Computed values

*CHC(O)CHCO → *CC(O)CHCO + *H over Ru(10-11)
functional: harmonic transition-state theory on RPBE//rev-vdW-DF2
log10 of the rate constant of the forward reaction in s⁻¹ at 200 °C: 8.3
log10 of the rate constant of the forward reaction in s⁻¹ at 300 °C: 9.2
log10 of the rate constant of the forward reaction in s⁻¹ at 400 °C: 9.9
common logarithm of the rate constant of the back reaction in s⁻¹ per site, at 300 °C and unit coverages: 5.7

the gas-phase reaction Al(nacnac)3 → Al(nacnac)2 + nacnac, nacnac: N,N'-dimethyl-2,4-pentanediiminato
functional: PBE0-D3(BJ)
r(Al-N), leaving ligand, reactant geometry: 2.058 angstrom
Wiberg-Mayer bond order to the leaving group (total): 0.93
QTAIM charge of the leaving ligand in the reactant: -0.84 e
electronic dissociation energy to frozen fragments: 517 kJ mol⁻¹

hydroxylated bixbyite In2O3(111) surface with 3.4 bridging OH groups per nm², C atom (in C6H6N; bonded to N and 2 C) of the adsorbed product of the step OH* + aniline → NHPh* + H2O, surface concentration Γ = 0.56 nm⁻²
functional: r2SCAN ΔSCF on r2SCAN+rVV10 geometries
remark: the product may have lower forms
C 1s binding energy (referenced to the vacuum level of the adsorbate-free surface, calibrated to one measured line): 290.01 eV

monoclinic HfO2 (P21/c, No. 14), Ti-vacancy pair (Ti_Hf–v_O), q = 0, S = 1, 3-coordinate O site, mean O–Hf distance 2.08 Å, near-C1 symmetry
functional: PBEsol on HSE06 geometries
total spin-up minus spin-down population of the Hf atoms: 0.40 electrons
total spin-up minus spin-down population of the O atoms: 0.39 electrons
total spin-up minus spin-down population of the Ti atoms: 1.21 electrons

AlH(acac) adsorbed on Mo(110), acac: acetylacetonate
functional: r2SCAN+rVV10//rev-vdW-DF2
remark: the same calculation in rev-vdW-DF2 missed its lab check; some starts fell apart, so it may be short-lived
reaction energy to form it from solid aluminum and gaseous CH4, H2O and H2: 1.37 eV

ZnInGaO4 (zinc indium gallium oxide) (R3m, No. 160), substitutional Be impurity at the Ga site, ordered structure, charge state -1, phonon-carrier scattering neglected, directionally averaged
functional: HSE06 (partly with r2SCAN force constants) + T-matrix and Boltzmann transport
remark: the same calculation in r2SCAN missed its lab check on dopants that give free carriers; the defect's scattering is probably a little low; the real, disordered material conducts heat much less well
phonon thermal conductivity at 300 K and a defect density of 1 × 10¹⁷ cm⁻³: 25.4 W/mK
phonon heat conductivity for 1 × 10¹⁸ defects per cubic centimetre at 300 K: 25.3 W/mK
lattice thermal conductivity κl (300 K, 1e19 defects/cm³): 24.9 W/mK
lattice thermal conductivity at 300 K for a defect concentration of 1 × 10²⁰ cm⁻³: 21.7 W/mK
κ_lat(300 K) at a defect concentration of 1×10²¹ cm⁻³: 13.2 W/mK

Si(111), with one F on each top Si atom, etch step (*Si)2SiF2 → the surface without it + SiF2(g) (SiF2 leaving; once the site has reacted with 1 F2), 1.15 nm² cell
functional: transition-state theory on rev-vdW-DF2//r2SCAN+rVV10
remark: r2SCAN+rVV10 missed its lab check on barriers; a lower path may exist; an adsorbed atom starts beneath the surface; the products lie above the transition state
log10(k/s⁻¹) for barrier crossing at 25 °C: -18.8
log10(k/s⁻¹) for barrier crossing at 250 °C: -4.1
log10(k/s⁻¹) for barrier crossing at 600 °C: 3.8

rocksalt MgO, substitutional Ge impurity at the Mg site
functional: HSE06
remark: a further charge may be stable
most positive thermodynamically stable charge state: 2 e
lowest stable net charge: 0.00 e